Task: estimate the r2SCAN+rVV10 result for PdCa2Ba (Cmcm, no. 63).
Answer: magnetic moment 0.00 Bohr magnetons per atom